First-principles data

formula	symmetry	case	functional	remark	result
Pb2ZrTiO6 (PZT 50/50)	P4mm, #99	-	DFT (r2SCAN)	-	calculated non-polar reference's band gap 2.67 eV
SrFe2(P2O7)2	P-1, #2	-	r²SCAN+U	-	isochoric specific heat at 298 K 0.619 J/(g K)
Cu2HgGeSeS3	Cm, #8	-	HSE06+SOC	-	undoped Seebeck coefficient (600 K) -495 μV/K; undoped Seebeck coefficient (900 K) -328 μV/K
Y3ONSe2	C2/m	at 300 K	DFT (r2SCAN)	-	cubic forces at classical thermal displacements percent of harmonic 15; four phonon percent of heat carrying phonons scattering 10; tunnelling percent of conductivity 4
RbCd(NO2)3	R3, #146	-	DFT (r2SCAN)	-	strongest Raman line 119 cm-1; strongest Raman line percent of area 16; strongest Raman line efficiency 99 ×10⁻⁹ per cm per sr; total Raman efficiency 610 ×10⁻⁹ per cm per sr; mean electronic permittivity 2.76
Li2BaMg2Si2	R-3m, #166	holes	r²SCAN+SOC	The undoped crystal's own electrons and holes change the coefficient by 10 μV/K or more up to 10²⁰ per cm³ at 300 K, up to 10²⁰ at 600 K and up to 10²⁰ at 900 K, and the second set's often at heavier doping and lower temperature too. Those values, of which some even have their sign reversed, hang on the overlap, and on giving electrons and holes the same relaxation time. r2SCAN can close a real gap. HSE06 gives these bands no gap	Seebeck coefficient at 300 K (doping 1e+18 per cm³) -19 μV/K; Seebeck coefficient at 300 K (doping 1e+19 per cm³) -15 μV/K; Seebeck coefficient at 300 K (doping 1e+20 per cm³) 29 μV/K; Seebeck coefficient at 300 K (doping 1e+21 per cm³) 23 μV/K
TlSn2Br5	I4/mcm, #140	-	r²SCAN+rVV10	without LO-TO splitting	top optical phonon 175 cm-1
TlPd3O4	Fm-3m, #225	-	DFT (r2SCAN)	-	strongest infrared line 607 cm-1; strongest infrared line's intensity 1575 km/mol; total infrared intensity 2059 km/mol; highest polar longitudinal frequency 626 cm-1
Ca5Ta4O15	P-3c1, #165	-	DFT (r2SCAN)	-	nearest neighbours (Ta–O) 1.88 Å; nearest neighbours (Ca–O) 2.34 Å
Ba5HfN4F2	Amm2, #38	-	DFT (r2SCAN)	-	strongest infrared line 500 cm-1; strongest infrared line's intensity 1603 km/mol; total infrared intensity 10324 km/mol; highest polar longitudinal frequency 655 cm-1
TmOI (thulium oxyiodide)	P4/nmm, #129	for T = 600 K	r²SCAN+rVV10	-	median speed (heat carriers along the best direction) 2.0 km/s; median lifetime (heat carriers along the best direction) 2.5 ps
SrYAgS3	P2_1/m, #11	-	DFT (r2SCAN)	-	highest polar longitudinal frequency 308 cm-1